Computed values

K6Ni5Mn6O23 (space group P1) was studied in r²SCAN+U (remark: the magnetic order is undecided), where its total magnetic moment per atom equals 0.00 μB per atom.
orthorhombic NbVF$_{8}$ (space group Cmmm) was studied in r²SCAN+U, where its volume per atom equals 12.5 Å3/atom.
Within an optimally tuned hybrid (PBE-based, with a spin-orbit correction), BaTiN₂ (space group I-42d) is found to have a calculated lowest direct band gap minus fundamental band gap from the optimally tuned hybrid of 0.07 eV.
Within r²SCAN+U, rhombohedral CuCr$_{3}$O$_{6}$ (space group R3) is found to have an E$_{f}$ of -1.97 eV/atom.
orthorhombic lutetia (space group Pmma) was studied in DFT-PBE, where its calculated bandgap energy equals 2.45 eV. Measurements on Lu2O3 (cubic, Ia-3) find a band gap of 5.8 eV.
MnF3 (space group P21/c) was studied in r²SCAN+U, where its highest magnetic moment on any atom equals 3.34 Bohr magnetons and its magnetisation μ$_{0M}$ equals 0.90 T. In experiments on MnF3 (monoclinic, C2/c), the ordered moment is 4 μB (for Mn, neutron diffraction).
Within r²SCAN+rVV10, tetragonal PtPb$_{3}$Bi (space group P4$_{2}$/mnm) is found to have an E$_{f}$ of -0.16 eV/atom.
monoclinic MnHfO$_{4}$ (space group P2/c) was studied in r²SCAN+U, where its E$_{f}$ equals -2.82 eV/atom.
brushite (CaHPO$_{4}$·2H$_{2}$O) was studied in r²SCAN+rVV10, where its total magnetic moment per atom equals 0.00 μB per atom.
Within diffusion Monte Carlo on cohesion (with LDA's fixed nodes, against r²SCAN+rVV10), K2SiSe3 (space group C2/m) is found to have a DMC correction to E$_{coh}$ of -0.08 eV/atom.
Within r²SCAN+rVV10, La3HfSb5 (space group P-31m) is found to have a density ρ of 7.15 g/cc, a ΔE vs. competing phases of 306 meV atom⁻¹, a cohesive energy of 4.61 eV/atom and a DOS at E$_{F}$ of 0.55 per eV per atom.
Within DFT-HSE06, rhombohedral SiOS (space group R$\bar{3}$) is found to have a calculated bandgap energy of 5.66 eV.